optB88-vdW//rev-vdW-DF2 run on an adlayer of NH2 on Al-terminated D023-ZrAl3(110), 1.47 nm² cell (remark: not checked against measurements; the surface itself rearranges; at best metastable in rev-vdW-DF2; lies above a mixture of thinner and denser layers in rev-vdW-DF2; may be far too high, as forms that rebuild the surface were set aside) finished: mean formation energy per adsorbate (15.0 per nm², against NH3(g) and H2(g)) = -0.48 eV